Simulation summary

1. Ba₂Hf₃S₈ (barium hafnium sulfide) (C2/m): DFT (PBEsol) (remark: doubtful) electron effective mass 0.66 electron masses
2. Cs2KCoH6 (Fm-3m): r2SCAN meta-GGA electron effective mass 1.09 electron masses
3. ordered Cd₀.₅Zn₀.₅Se₀.₂₅S₀.₇₅ (C2): r2SCAN+D3(BJ) electron effective mass 0.16 electron masses
4. ordered Mg₀.₂Cd₀.₈Se₀.₆S₀.₄ (C2): PBEsol+D3(BJ) electron effective mass 0.12 electron masses
5. Sc₂YAlO₆ (scandium yttrium aluminum oxide) (R3̄): r2SCAN meta-GGA electron effective mass 1.84 electron masses
6. Br₄CsI₂KTe (I4̄m2): DFT (PBEsol) electron effective mass 0.31 electron masses
7. C₂F₄Lu₃Y (Cm): r2SCAN meta-GGA (remark: doubtful) electron effective mass 0.54 electron masses
8. Mg₃Hg₂ZnS₆ (magnesium mercury zinc sulfide) (P3m1): DFT (PBEsol) electron effective mass 0.14 electron masses
9. Na4AuBr3 (Cmmm): DFT (PBEsol) electron effective mass 0.33 electron masses
10. ZnMoO4 (I41/a): AM05 electron effective mass 1.01 electron masses
11. ordered Sc₀.₂Ga₀.₈N (I4̄m2): HSE06 hybrid DFT electron effective mass 0.23 electron masses
12. Cs2BaZn2Se3S (Cm): rev-vdW-DF2 electron effective mass 0.25 electron masses
13. CdSnO3 (P21/m): r2SCAN meta-GGA electron effective mass 0.23 electron masses
14. KRbSe (potassium rubidium selenide) (F4̄3m): rSCAN electron effective mass 0.33 electron masses
15. K3Na3O2S (Cm): DFT (PBEsol) electron effective mass 0.33 electron masses
16. Li₂PbBr₄ (lithium lead bromide) (C2/m): TM (remark: doubtful: it relaxed to a cell whose proportions differ from the given one's by over 8%) electron effective mass 0.42 electron masses